Calculated properties

formula  symmetry  system  functional  remark  result
structural model 3 of the Si(001)/SiO2 interface  -  Si dangling bond (backed by three Si, a centre of the Pb family) near the interface, 0.9 Å into the Si from interface 1, total charge 0, reaction: Si-H + HF → Si-F + H2  r2SCAN+rVV10 + transition-state theory with a kT/h prefactor  one path at one site in one model; not checked against measurements  common logarithm of the forward rate coefficient in s⁻¹, with zero-point correction, at 125 °C -4.8; common logarithm of the forward rate coefficient in s⁻¹, with zero-point correction, at 400 °C 2.7
baddeleyite (ZrO2)  -  niobium–yttrium defect pair (Nb_Zr–Y_Zr), energetically preferred configuration in each charge state  hybrid DFT (HSE06)  the supercell may bias an open shell's anisotropy; not checked against measurements  strain derivative of the defect formation energy, dE_f/dε, for biaxial tension in the (001) plane, q = +1, EF at the VBM -29 meV/%; first derivative of the defect formation energy with respect to tensile strain, [100] uniaxial stress, q = +1, Fermi level pinned at the top of the valence band -5 meV/%
reaction AlH3(N(CH3)3)* → AlH2(N(CH3)3)* + H* on Al-terminated γ-TiAl(110) precovered with 8.8 Cl per nm²  -  slab cell with a surface area of 1.37 nm²  r2SCAN+rVV10//rev-vdW-DF2  the same calculation in rev-vdW-DF2 missed its lab check on clean surfaces' barriers; the layer has a lower arrangement that the search missed; the surface itself rearranges; counts from the reactant's rearranged layer; the search may have missed a lower arrangement of the layer; may include a further rebuilding of the surface; the layer is metastable; no saddle, as the path falls straight to the products; the slab's lower magnetic state isn't used  highest energy on the proposed pathway, relative to the vapor-phase reactant -1.98 eV
an In dangling bond (backed by two As and one O) with added F near the interface of Al2O3 on In-terminated InAs(001)  -  0.5 Å into the InAs from interface 2, the lower cation-terminated (001) face of InAs against Al2O3  hybrid DFT (HSE06)  one site in one model; a nearby site is lower; a lower state of another sort isn't counted; the site was built around H, so may be tight; a lower structure may be missing; the passivant also bonds to other atoms; includes a wider rearrangement of the stack; not checked against measurements  Eb (>0 bound) vs. interstitial F at 7.3 Å in InAs, EF = E_VBM(InAs) 0.95 eV; binding energy of F (positive for bound) referenced to the F interstitial 7.3 Å deep in InAs, EF at midgap of InAs 1.1 eV; F trapping energy relative to the F interstitial 7.3 Å into InAs (positive = bound), EF = EC of InAs 1.1 eV
rutile GeO2  P4_2/mnm  gallium–vacancy defect pair (Ga_Ge–V_O), charge 0, spin 1/2, about Cs symmetry, nucleus: O with 3 Ge at 1.86 to 1.91 Å, 1.91 Å from the atom with the most spin  hybrid DFT (HSE06)  this charge is never the stable one  p-orbital spin population in the atom's PAW sphere 0.037 electrons
amorphous ternary oxide containing indium and gallium in a mole ratio of 1 to 2  -  In atom (neighbours O at 2.06, 2.18, 2.20, 2.20 and 2.31 Å; nearest metal Ga at 2.99 Å; 3.96 Å from the defect) at an O vacancy (charge +2; the missing O was bonded to 3 In and 1 Ga; nearest metals In at 2.3 Å, In at 2.3 Å, Ga at 2.5 Å, In at 2.9 Å and Ga at 3.6 Å)  HSE06 ΔSCF on r2SCAN geometries  not checked against measurements; a learned potential made the glass; includes a lasting rearrangement of the glass; without the cell's charged background, about 0.2 eV higher per unit of positive charge  EB(In 3d) − ⟨EB(In 3d, defect-free film)⟩ 0.42 eV
wurtzite GaN  P63mc  Mn on Ga's site next to interstitial N, charge -1, spin 2, about Cs symmetry, nucleus: Ga with 4 N at 1.92 to 1.96 Å, 3.19 Å from the atom with the most spin, mean of 2 alike  hybrid DFT (HSE06)  -  ⁶⁹Ga quadrupole coupling constant -13.6 MHz; asymmetry of the EFG tensor 0.22; Voronoi spin population of the atom 0.007 electrons; Ns↑ − Ns↓ in the atom's PAW sphere 0.002 electrons; p-orbital spin population in the atom's PAW sphere 0.003 electrons; d-projected spin magnetization within the atom's PAW sphere 0.002 electrons
a 2-atom Bi cluster on bare rutile TiO2(110)  -  unreacted with the surface  rev-vdW-DF2  the same calculation in r2SCAN+rVV10 missed its lab check; depends on the slab's thickness  heaped or upright form energy, taken relative to the flat-lying form 0.50 eV
gaseous TaO2I  -  name: iododioxotantalum  binary-encounter-Bethe (BEB) theory on G0W0 levels//ωB97X-D3(BJ)  not checked against measurements  k_ion (Maxwellian electrons, kBT = 2 eV) 3.8e-16 m³/s; k_ion (Maxwellian electrons, kBT = 3 eV) 3.2e-15 m³/s; k_ion (Maxwellian electrons, kBT = 5 eV) 2e-14 m³/s; k_ion (Maxwellian electrons, kBT = 10 eV) 9.8e-14 m³/s
the aqueous reaction HF + Si(OH)3(Ge(GeH3)3) → SiF(OH)3 + GeH(GeH3)3  -  undissociated molecules at 1 mol/L in pure water, no explicit solvent  PBE0-D3(BJ)/SMD//B3LYP-D4  checked against only a few measurements; the continuum hydrates HF too weakly  ΔrG(25 °C) -117.2 kJ mol⁻¹
amorphous In-Zn oxide (In:Zn = 1:1)  -  O atom (of those within 4 Å) whose 1s level changes most at an O vacancy (charge +2)  r2SCAN with half a core hole  such values missed their lab check; a learned potential made the glass; some sites aren't minima in HSE06; some sites include a lasting rearrangement of the glass  first-moment (centroid) shift ΔE of the O K-edge absorption versus the same atom in the defect-free host, mean for 32 sites -0.11 eV; change in centroid energy of an atom's O K-edge absorption on introducing the defect, lowest of 32 sites -0.91 eV; O K-edge absorption centroid shift relative to the same atom without the defect, maximum over 32 sites 0.44 eV; site-to-site variation in the centroid shift of the oxygen K-edge absorption spectrum (1σ, 32 sites) 0.28 eV; shift in the centre of gravity of the O K-edge absorption with respect to the same atom in the absence of the defect, mean across the 9 sites with 2 In and 2 Zn bonded neighbours -0.13 eV; O K-edge NEXAFS centroid shift from the defect-free reference at the same atom, averaged over 4 sites with 3 In nearest neighbors 0.10 eV
cubic diamond (C)  -  aluminum–vacancy pair (Al_C–V_C), total magnetization (μB): 2 for q = -1, 1 for q = -2  DD-r2SCAN  -  (-/2-) level relative to the valence band maximum 2.94 eV; (-/2-) level's depth below the conduction band minimum 2.64 eV